First-principles data

formula  space group  method  remark  ΔE_mix vs. Fd-3m KBi2 and Fd-3m RbBi2 [meV atom⁻¹]
ordered Rb0.5K0.5Bi2  I-4m2, tetragonal  PBE+D4  doubtful: it includes the strain energy of another functional's geometry  1.462